the gas-phase ion-pair formation e⁻ + pyrrole → C4H4N⁺ (SMILES C1=C[N]C=C1) + H⁻ + e⁻ by PBE0-D3(BJ)//ωB97X-D3(BJ) (remark: not checked against measurements; a ground state's spin is unsure) → thermochemical threshold at 0 K 12.62 eV
gas-phase reaction Ir(acac)(cod) → Ir(cyclo[CH2CH2CHCHCH2CHCHCH])(acac) + H, acac: acetylacetonate, cod: 1,5-cyclooctadiene by a collision-limit estimate on ωB97M-V//PBE0-D3(BJ) with Lindemann falloff (remark: not checked against measurements) → log10(k_max / s⁻¹) at 300 °C in 100 Pa N2, with k_max an upper bound on the rate constant -17.2
gas-phase dissociation PdCp(allyl)⁺ → Pd(allyl) + Cp⁺ by ωB97M-V//ωB97X-D3(BJ) (remark: not checked against measurements) → ΔE_diss(0 K) 4.46 eV
orthorhombic GeAsSe (Pnna), Se-site F by r2SCAN+rVV10 with HSE06 band edges (remark: this method missed its lab check) → max. stable charge state q 1 e, lowest charge state that is stable -1 e
isolated Cl⁰–Ba⁰ atom pair, lowest electronic state found, relative to the separate atoms by scalar-relativistic CCSD(T) (remark: not checked against measurements) → interatomic potential at 0.4 Å 3038.9 eV, interatomic potential at 0.45 Å 2215.1 eV, interatomic potential at 0.5 Å 1662.8 eV, interatomic potential at 0.6 Å 966.2 eV, interatomic potential at 0.7 Å 586.1 eV, interatomic potential at 0.8 Å 382.0 eV
gas-phase dissociative ionization e⁻ + SiMe2(iPr) → SiMe(iPr)⁺ + CH3 + 2 e⁻ by r2SCAN-D4//ωB97X-D3(BJ) (remark: not checked against measurements) → thermochemical threshold at 0 K 10.00 eV
Pca2₁ ZrO2 with 6.25% La on cation sites, compensated by vacancies on 1.56% of O sites, (111) film at -2% biaxial strain, one quasi-random Zr30La2O63 cell by r2SCAN+rVV10 → effective coordination number of La 6.9, average bond distance of La to its bonded neighbors 2.403 angstrom, effective coordination number of Zr 6.6, average bond distance of Zr to its bonded neighbors 2.130 angstrom, effective coordination number of O 3.3, average bond distance of O to its bonded neighbors 2.135 angstrom
reaction 1/2 [RuF5]2(g) + 5/4 SiH4(g) → Ru(s) + 5/4 SiF4(g) + 5/2 H2(g) by ωB97M(2) with measured sublimation enthalpies (remark: the same calculation in ωB97M-V missed its lab check) → reaction enthalpy at 298 K -11.17 eV
the reaction SiFCH3* → CH3* + SiF* on Si-terminated tetragonal MoSi2(112) by harmonic transition-state theory on r2SCAN+rVV10//rev-vdW-DF2 (remark: the same calculation in rev-vdW-DF2 missed its lab check on barriers) → log10(k_f/s⁻¹) at 200 °C 0.4, log10(k_f/s⁻¹) at 300 °C 2.5, log10(k_f/s⁻¹) at 400 °C 4.0
free-standing θ-Al2O3(001) slab (C2/m) with 4 cation layers, indexed on a 11.8 × 2.9 × 5.6 Å cell, bare by r2SCAN+rVV10 (remark: the same calculation in HSE06 missed its lab check; it may have no barrier to the lower form; only metastable; the k-mesh can miss a band edge) → ionization energy (IE) from the bulk VBM to the mean vacuum level of the two faces 7.68 eV
Y-doped, O-deficient tetragonal HfO2 (P42/nmc) with Y on 6.25% of cation sites and compensating vacancies on 1.56% of O sites, clamped to the polar phase's (001) plane at +3% biaxial strain, in its own lowest orientation, one quasi-random Hf30Y2O63 cell by r2SCAN meta-GGA (remark: the same calculation in r2SCAN+rVV10 missed its lab check; the tetragonal cell is distorted, and is tetragonal only on average) → direction-averaged clamped-strain static permittivity 26.4, static ε_zz at fixed strain, z along the film normal and the fourfold axis normal to z 27.8, ε_min^S (static, smallest principal value) 17.4, second-largest principal static permittivity at constant strain 27.5, largest principal static dielectric constant at fixed strain 34.2
layered hexagonal (held flat) GaN with Sc on 33.3% of the cation sites, clamped to the wurtzite phase's (0001) plane at 0% biaxial strain, one quasi-random Ga32Sc16N48 cell by r2SCAN+rVV10 (remark: not checked against measurements) → relative energy (wurtzite film = 0) 319.9 meV per formula unit